First-principles data

Within DFT (r2SCAN), In4GaP4Sb in #44 (at 6 gigapascals) is found to have a calculated minimum vertical band gap of 0.807 eV.